First-principles data

Task: estimate the rev-vdW-DF2 result for the band of the bend of OH bonded to Hf and Zr (mixed with the Zr-O stretch of OH bonded to Hf and Zr; torsion of OH bonded to Si; the 2nd highest in wavenumber of 3 such; one mode per cell) at the reacting site after the step Zr-O-H* + HfCl4 → Zr-O-HfCl3* + HCl (earlier: ZrCl4 binds at O-H and loses Cl as HCl, then H2O replaces the grafted group's Cl with OH, releasing HCl (three times)) on OH-terminated α-cristobalite SiO2(101) with 4.9 single Si-OH groups per nm² (1.6 nm² cell) (remark: such values missed their lab check in r2SCAN+rVV10; the product may have lower forms; less sure, as it couples to atoms that were held).
Answer: harmonic vibrational frequency 516 cm⁻¹